Calculated properties

PBEsol run on (Li, Si)-codoped AlN in the rocksalt structure (2.08% and 4.17% of cation sites, respectively), zero external stress, random alloy modelled by one Al45Si2LiN48 SQS (remark: the same calculation in r2SCAN+rVV10 missed its lab check) finished: ΔE vs. wurtzite (B4) = 214.2 meV per formula unit
LDA run on zinc blende Zn0.67Mg0.33O with Hf on 4.17% of the cation sites and compensating vacancies on 4.17% of the cation sites, stress-free, one quasi-random Zn28Mg16Hf2O48 cell (remark: not checked against measurements) finished: ΔE vs. wurtzite (B4) = 32.9 meV per formula unit
LDA run on rock salt Al0.67Sc0.33N with P on 2.08% of the anion sites, zero external stress, random alloy modelled by one Al32Sc16PN47 SQS (remark: the same calculation in r2SCAN+rVV10 missed its lab check) finished: ΔE vs. wurtzite (B4) = 50.7 meV per formula unit
PBEsol run on rock salt AlN with Zn on 25% of the cation sites and Mo on 8.33% of the cation sites, stress-free, one quasi-random Al32Zn12Mo4N48 cell (remark: the same calculation in r2SCAN+rVV10 missed its lab check; an electronic state is unsure; a structure has almost no gap, so the k-mesh may be too coarse) finished: ΔE vs. wurtzite (B4) = 241.0 meV per formula unit
r2SCAN+rVV10 run on (Be, Ge)-codoped AlN in the rocksalt structure (4.17% and 4.17% of cation sites, respectively), zero external stress, random alloy modelled by one Al44Be2Ge2N48 SQS (remark: this method missed its lab check) finished: ΔE vs. wurtzite (B4) = 359.0 meV per formula unit
LDA run on zb-AlN:Mg,Ge with Mg on 12.5% and Ge on 12.5% of cation sites, zero external stress, random alloy modelled by one Al36Mg6Ge6N48 SQS (remark: not checked against measurements) finished: ΔE vs. wurtzite (B4) = 10.0 meV per formula unit
r²SCAN run on zinc blende ZnO with Co on 4.17% of the cation sites, stress-free, one quasi-random Zn46Co2O48 cell (remark: not checked against measurements; a structure has almost no gap, so the k-mesh may be too coarse) finished: ΔE vs. wurtzite (B4) = 17.4 meV per formula unit
HSE06 on r2SCAN+rVV10 geometries run on layered hexagonal (held flat) ZnO with Na on 16.7% of the cation sites and Y on 16.7% of the cation sites, stress-free, one quasi-random Zn32Na8Y8O48 cell (remark: not checked against measurements) finished: ΔE vs. wurtzite (B4) = 51.2 meV per formula unit
r²SCAN run on rock salt GaN with Zn on 25% of the cation sites and Mo on 8.33% of the cation sites, stress-free, one quasi-random Ga32Zn12Mo4N48 cell (remark: the same calculation in r2SCAN+rVV10 missed its lab check; an electronic state is unsure; a structure has almost no gap, so the k-mesh may be too coarse) finished: ΔE vs. wurtzite (B4) = 672.0 meV per formula unit
r2SCAN+rVV10 run on (Sr, Hf)-codoped GaN in the rocksalt structure (4.17% and 4.17% of cation sites, respectively), zero external stress, random alloy modelled by one Ga44Sr2Hf2N48 SQS (remark: this method missed its lab check) finished: ΔE vs. wurtzite (B4) = 763.0 meV per formula unit
r2SCAN+rVV10 run on zb-ZnO:Ga with Ga on 12.5% of cation sites and compensating cation vacancies on 6.25%, zero external stress, random alloy modelled by one Zn39Ga6O48 SQS (remark: not checked against measurements) finished: ΔE vs. wurtzite (B4) = 26.2 meV per formula unit
PBEsol run on zb-AlN:Be,Zr with Be on 12.5% and Zr on 12.5% of cation sites, zero external stress, random alloy modelled by one Al36Be6Zr6N48 SQS (remark: not checked against measurements) finished: ΔE vs. wurtzite (B4) = 43.7 meV per formula unit